Calculated properties

According to DFT (PBEsol), MgGaPd2 in Fm-3m, #225 has a ΔHf of -0.71 eV per atom.